Task: estimate the HSE06 hybrid DFT result for the Nb_Hf-Nᵢ complex in monoclinic HfO₂ in P2₁/c (charge +1, spin 1/2, about C1 symmetry, nucleus: O with 2 Hf at 2.06 Å and 1 Nb at 2.10 Å, 2.6 Å from the atom with the most spin) (remark: this charge is never the stable one).
Answer: PAW-sphere p spin population of the atom 0.021 electrons

Q: What does HSE06 hybrid DFT give for the Mg_Al-Y_Al complex in alpha-Al₂O₃ in R3̄c (charge +2, spin 3/2, about C1 symmetry, nucleus: O with 2 Al at 1.91 to 1.92 Å, 1 Mg at 2.00 Å, 1 Y at 2.12 Å and 1 O at 2.18 Å, 2.62 Å from the atom with the most spin)?
A: The PAW-sphere p spin population of the atom is 0.259 electrons.